Calculated properties

- Ni3PdO4 (Fmmm, No. 69): SCAN+rVV10 density of states within about 0.4 eV of the Fermi energy 0.330 states/eV per atom
- In3NPSb (P1, No. 1): HSE density of states within about 0.4 eV of the Fermi energy 0.069 states/eV per atom
- α-zirconium monosilicide: AM05 density of states within about 0.4 eV of the Fermi energy 0.323 states/eV per atom
- Mo2Sn3Pb (Fmm2): GGA-PBEsol density of states within about 0.4 eV of the Fermi energy 0.520 states/eV per atom, G_Hill 78.61 GPa, Young's modulus (Voigt–Reuss–Hill average) 194.8 GPa, Γ-point frequency of the computational cell's topmost phonon branch 213.0 cm-1, enthalpy of mixing ΔH_mix from the I4/mcm end members MoSn2 and MoPb2 9.613 meV atom⁻¹, isotropic Poisson ratio (VRH) 0.239
- Zr3Sc3Ru2Rh4 (I4/mmm, No. 139): WC density of states within about 0.4 eV of the Fermi energy 0.517 states/eV per atom
- SrPdAuSi2 (F222, No. 22): r²SCAN+SOC density of states within about 0.4 eV of the Fermi energy 0.416 states/eV per atom
- In4B2As3Sb3 (P3m1): r²SCAN+SOC (remark: doubtful) density of states within about 0.4 eV of the Fermi energy 0.150 states/eV per atom
- ScCoAl2 (P4/mmm, No. 123): PBEsol+SOC density of states within about 0.4 eV of the Fermi energy 0.748 states/eV per atom
- CuNi2Sn (P4/mmm, No. 123): GGA-PBEsol density of states within about 0.4 eV of the Fermi energy 0.514 states/eV per atom, Γ-point frequency of the computational cell's topmost phonon branch 261.5 cm-1
- InAs (P63/mmc): r²SCAN density of states within about 0.4 eV of the Fermi energy 0.383 states/eV per atom, Γ-point frequency of the computational cell's topmost phonon branch 167.5 cm-1
- WS2 (tungsten disulfide) (R-3m, No. 166): HSE06+D3(BJ) density of states within about 0.4 eV of the Fermi energy 0.269 states/eV per atom, Γ-point frequency of the computational cell's topmost phonon branch 409.9 cm-1
- LuScIn4S8 (C2/m, No. 12), -3% biaxial strain in the (010) plane, other dimensions held: r²SCAN+SOC density of states within about 0.4 eV of the Fermi energy 0.364 states/eV per atom, E_strain 19.05 meV atom⁻¹, average in-plane stress (tensile positive) -4.528 GPa
- Zr8FeNiCo2 (P422, No. 89): r²SCAN density of states within about 0.4 eV of the Fermi energy 1.050 states/eV per atom, Γ-point frequency of the computational cell's topmost phonon branch 246.4 cm-1, enthalpy of mixing ΔH_mix from the I422 end members Zr4FeCo and Zr4NiCo 5.120 meV atom⁻¹
- Ta2NbV3Mn6 (Cmmm, No. 65): BLYP density of states within about 0.4 eV of the Fermi energy 0.512 states/eV per atom
- La2Rh (Pnnm, No. 58): r²SCAN density of states within about 0.4 eV of the Fermi energy 0.968 states/eV per atom, direction-averaged Drude plasma frequency 2.940 eV, direction-averaged ρλ 21.83 10⁻¹⁶ Ω m²
- Co2NiSi3P6 (C2, No. 5), at 8 GPa: GGA-PBEsol density of states within about 0.4 eV of the Fermi energy 0.446 states/eV per atom
- TaW4 (P-1): LDA density of states within about 0.4 eV of the Fermi energy 0.404 states/eV per atom
- TiCoGe (P-6m2, No. 187): r²SCAN+rVV10 density of states within about 0.4 eV of the Fermi energy 0.577 states/eV per atom, electron spin polarization in an energy window around EF 8.01 %, maximum atom-resolved spin moment 0.849 μB
- Pt2PdAl (P4/mbm): optB88-vdW density of states within about 0.4 eV of the Fermi energy 0.603 states/eV per atom
- Y3Sc5O4 (C2, No. 5): r²SCAN density of states within about 0.4 eV of the Fermi energy 0.620 states/eV per atom
- L10 MnPd, +0.5% biaxial strain in the (001) plane: LAK density of states within about 0.4 eV of the Fermi energy 0.303 states/eV per atom, maximum atom-resolved spin moment 4.143 μB; vs lab value: unstrained MnPd (CuAuI type, P4/mmm): ordered moment = 4.4 μB (for Mn, 298 K, neutron diffraction)
- Ta2NbC2N (Cm, No. 8): HISS density of states within about 0.4 eV of the Fermi energy 0.460 states/eV per atom, enthalpy of mixing ΔH_mix from the Amm2 end members Ta2NbN3 and Ta2NbC3 -9.204 meV atom⁻¹
- CaAg3Au2 (Imm2, No. 44): HISS+SOC density of states within about 0.4 eV of the Fermi energy 0.287 states/eV per atom, enthalpy of mixing ΔH_mix from the F-43m end members CaAu5 and CaAg5 -56.42 meV atom⁻¹
- Sc2ZrN2 (Immm, No. 71): HSE density of states within about 0.4 eV of the Fermi energy 0.383 states/eV per atom
- Pt2PdSn (P4/mmm, No. 123): HSE03 density of states within about 0.4 eV of the Fermi energy 0.231 states/eV per atom
- Ni2InSn (P-6m2, No. 187): r²SCAN density of states within about 0.4 eV of the Fermi energy 0.485 states/eV per atom, Γ-point frequency of the computational cell's topmost phonon branch 237.1 cm-1
- MgZn2Ge3As6 (C2, No. 5): r²SCAN+SOC density of states within about 0.4 eV of the Fermi energy 0.086 states/eV per atom
- In3Ga3As4Bi2 (P3m1, No. 156): GGA-PBEsol density of states within about 0.4 eV of the Fermi energy 0.133 states/eV per atom, G_Hill 21.72 GPa, Young's modulus (Voigt–Reuss–Hill average) 56.97 GPa, C11 82.49 GPa, C12 35.57 GPa, C13 31.92 GPa
- AgPt (P4/mmm, No. 123), 3 + 3 superlattice: GGA-PBEsol density of states within about 0.4 eV of the Fermi energy 0.812 states/eV per atom, direction-averaged Drude plasma frequency 5.901 eV, ab-plane unscreened plasma frequency 6.508 eV, c-axis unscreened plasma energy 4.445 eV, direction-averaged ρλ 8.604 10⁻¹⁶ Ω m², resistivity–mean free path product in the basal plane 6.986 10⁻¹⁶ Ω m²
- LaTa2Ru3 (P4/mmm, No. 123): r²SCAN+SOC density of states within about 0.4 eV of the Fermi energy 0.553 states/eV per atom
- hcp ruthenium (P63/mmc, No. 194): revTPSS density of states within about 0.4 eV of the Fermi energy 0.827 states/eV per atom
- SbSe5 (P2/m): LDA density of states within about 0.4 eV of the Fermi energy 0.356 states/eV per atom, Γ-point frequency of the computational cell's topmost phonon branch 201.2 cm-1